1. Mo<sub>6</sub>LaO<sub>12</sub> (I4/m, no. 87): HSE06 crystal density 7.17 g cm⁻³
2. GaMg<sub>3</sub>AgTe<sub>5</sub> (C222<sub>1</sub>, no. 20): r2SCAN+rVV10 net magnetization 0.00 μB/atom